Calculated properties

1. LuNi2O4 (Fd-3m, cubic): r2SCAN+U reflection dip wavelength λ_dip 490 nm, dip reflectivity R_dip 4 %
2. La3Co4Sn13 (Pm-3n, cubic): r2SCAN Co NQCC (absolute value) 24.6 MHz, highest pure quadrupole resonance frequency of cobalt 5.27 MHz
3. TaCu3Zn2 (P4/mmm, tetragonal): r2SCAN shortest Cu–Zn distance 2.52 Å, shortest Ta–Cu distance 2.73 Å
4. AuNb8Se20 (C2/m, monoclinic): r2SCAN+rVV10 total spin moment (SOC included) 1.62 μB per formula unit
5. Sr2MgPd4Al3 (P-4m2, tetragonal): r2SCAN plasma frequency ω_p 4.88 eV, RMS Fermi velocity 6.58 ×10⁵ m/s, product of electrical resistivity ρ and carrier mean free path λ 14.2 ×10⁻¹⁶ Ω m², smallest principal plasma frequency 4.10 eV, largest intraband plasma frequency 5.23 eV, resistivity scaling figure of merit ρλ for the best axis 11.9 ×10⁻¹⁶ Ω m²
6. ZrTiBi (Cmcm, orthorhombic): r2SCAN bulk resistivity times mean free path along the axis where the product is largest 39.0 ×10⁻¹⁶ Ω m², current spin polarisation P 16 %
7. Sr5MnS6 (C2/m, monoclinic): HSE06 theoretical E_g (direct) 3.44 eV
8. La8Bi5Se (I-4): r2SCAN+rVV10 Fermi-level density of states g(E_F) in the presence of SOC 0.95 per eV per atom
9. TiTaFe2Ir2Al2 (P-4m2, tetragonal): r2SCAN modulus of rigidity (G) 99.9 GPa, Young modulus 259 GPa, Poisson's ratio 0.30, volumetric mass density 11.7 g/cm³, bulk modulus −V(∂P/∂V) 212 GPa, universal anisotropy 1.2
10. V4Mo3Al (P4/mmm, tetragonal): r2SCAN density of states at the Fermi level 0.55 per eV per atom
11. Ce3Os4Ge13 (P4_2mc, tetragonal): r2SCAN net magnetic moment μ 0.00 Bohr magnetons per atom
12. Ba6CaMg (I4/mmm): r2SCAN shortest Ba–Ca distance 3.94 Å, shortest Ba–Mg distance 3.94 Å, first-neighbor distance r(Ba–Ba) 4.48 Å
13. Mg2AgAu4Al (R-3m, rhombohedral): r2SCAN density of states at the Fermi level 0.25 per eV per atom
14. K3Cr(CN)6 (P21/c): r2SCAN magnetic moment at the Cr site 2.25 μB
15. YPtAu (I4mm, tetragonal): r2SCAN average Bader volume of Y 13.7 Å^3, average Bader volume of Pt 23.7 Å^3, average Bader volume of Au 22.9 Å^3
16. SrAgAu2Ga2 (P-3m1): r2SCAN elastic tensor component C11 140 GPa, elastic tensor component C12 68.0 GPa, elastic tensor component C13 46.8 GPa, elastic tensor component C33 83.8 GPa, elastic tensor component C44 26.2 GPa, elastic tensor component C14 8.0 GPa
17. Nb2Cr3B4 (P2_1/c, monoclinic): r2SCAN imaginary part of the interband dielectric function at 0.5 eV 104, imaginary part of the interband dielectric function at 0.75 eV 64, imaginary part of the interband dielectric function at 1 eV 42, imaginary part of the interband dielectric function at 1.25 eV 32, imaginary part of the interband dielectric function at 1.5 eV 27, imaginary part of the interband dielectric function at 2 eV 20
18. Na2TlOsBr8 (P2/m, monoclinic): r2SCAN+rVV10 Tl 6s orbital occupancy per atom 1.4, Tl 6s-band center vs. VBM (occupied states) -6.24 eV, Tl 6p orbital occupancy per atom 1.3, Os 5d orbital occupancy per atom 6.5, Os 5d-band center vs. VBM (occupied states) -2.72 eV, Br 4p orbital occupancy per atom 5.3
19. SrCa2Mg2In2 (R-3m, rhombohedral): r2SCAN K_0 29 GPa
20. Y8Si3Te4Se (R-3m, rhombohedral): r2SCAN+rVV10 colour parameter L* 65, a* 2, CIELAB b* 3, CIELAB chroma 4
21. alpha-ThNi2P2: r2SCAN optical dielectric constant (real part, 633 nm) 3.7, dielectric loss factor ε″ at 633 nm wavelength 13
22. Ti10Sn3Sb3 (P-62m, hexagonal): r2SCAN K_0 115 GPa
23. YSc2Se (Cmcm, orthorhombic): r2SCAN magnetic moment at the Y site 0.11 μB, magnetic moment at the Sc site 0.17 μB
24. CuMgPu2O8 (Cmmm, orthorhombic): r2SCAN electron effective mass for density of states calculations 1.2 m₀, 300 K effective density of conduction-band states N_C 3.2e+19 per cm³, E(next same-spin CB) − E(lowest CB) 0.61 eV, energy distance to the bottom of the conduction band of opposite spin 1.23 eV, hole effective mass 2.2 m₀, effective hole mass for density of states calculations 3.6 m₀
25. K2Pd3As (R-3m, rhombohedral): r2SCAN average Bader volume of K 16.6 Å^3, average Bader volume of Pd 21.1 Å^3, average Bader volume of As 21.5 Å^3
26. Zr6Sn2C (Fm-3m, cubic): r2SCAN Zr 4d orbital occupancy per atom 3.1, band center ε_4d − E_F of occupied Zr states -1.80 eV, Sn 5s orbital occupancy per atom 1.3, band center ε_5s − E_F of occupied Sn states -8.09 eV, Sn 5p orbital occupancy per atom 3.1, band center ε_5p − E_F of occupied Sn states -2.91 eV
27. RbSrRu2O8 (C2/m, monoclinic): r2SCAN theoretical width of the forbidden gap in the insulating spin sub-band 3.03 eV
28. PtAg3 (Pm-3m, cubic): r2SCAN absorption cross section per particle volume (C_abs/V) for a small sphere immersed in water, 400 to 700 nm 23 μm²/μm³, absorption cross section per particle volume (C_abs/V) for a small sphere immersed in water, 700 to 1350 nm 5.6 μm²/μm³
29. CaNbNi10 (Pmmm, orthorhombic): r2SCAN bulk resistivity times mean free path along the axis where the product is largest 18.9 ×10⁻¹⁶ Ω m², current spin polarisation P 4 %
30. MgScO(BO3) (Pmc2_1, orthorhombic): r2SCAN electron effective mass along a 0.74 m₀, electron m* (∥ c) 2.7 m₀
31. scheelite-type CaSeO4: r2SCAN m_e* (∥ ab) 0.55 m₀, electron m* (∥ c) 0.62 m₀
32. GdNiB5O10 (P2_1/c, monoclinic): r2SCAN+U mean combined spin moment of each Gd atom and the polarization it induces 7 μB, mean combined spin moment of each Ni atom and the polarization it induces 2 μB